Li2GeV2O8 in P-4 | r2SCAN meta-GGA | E_form -2.30 eV atom⁻¹
(10-1)-oriented monoclinic Mg2Cd8Sb3As17 surface in C2 | r2SCAN+rVV10 (remark: may be polar) | surface energy γ 0.75 J/m^2
hexagonal PbMnO3 (lead manganite) in P6_3mc | r2SCAN+U | crystallographic density Dx 8.47 g/cm3 | decomposition energy ΔEd (compound minus competing phases) 83 meV/atom
Pd6Zn5 in I4/mmm, spin-orbit: if heavy | phonons alone in r2SCAN, at 300 K | phonon-limited electrical resistivity at room temperature (r2SCAN, including any spin-orbit correction) 4.20 micro-ohm cm | electron λ_mfp (300 K, r2SCAN, any SOC correction applied) 31.2 nm
(110)-oriented cubic Dy3PbC surface in Pm-3m | r2SCAN meta-GGA | workfunction 2.69 eV
tetragonal Ta2WSb in P4_2/mmc | r2SCAN+rVV10 | crystallographic density Dx 15.84 g/cm3 | decomposition energy ΔEd (compound minus competing phases) 176 meV/atom | cohesive energy per atom 6.97 eV atom⁻¹ | density of states at the Fermi energy 0.45 per eV per atom
orthorhombic Rb2LiCl3 in Immm | a learned potential, on a structure that the potential relaxed and DFT didn't | MLIP-relaxed volume (no DFT relaxation) 29.31 Å^3/atom | E_f (MLIP energy and geometry, not DFT-relaxed) -2.154 eV atom⁻¹ | MLP-predicted formation energy with respect to competing phases for a structure relaxed by the MLP only, without DFT 61 meV/atom
tetragonal NiPt2Se3 in P4_2/mbc | r2SCAN meta-GGA | crystallographic density Dx 9.96 g/cm3 | decomposition energy ΔEd (compound minus competing phases) 83 meV/atom | cohesive energy per atom 4.23 eV atom⁻¹